First-principles data

OsAl (Pm-3m), helium interstitial (He(i)), at 1 bar He, assuming no compound formation
functional: RPBE on rescaled r2SCAN geometries
remark: not checked against measurements
log₁₀ solubility of He (He/host atomic ratio) at 100 °C: -74.0
log₁₀ solubility of He (He/host atomic ratio) at 400 °C: -43.7
log₁₀ solubility of He (He/host atomic ratio) at 800 °C: -29.6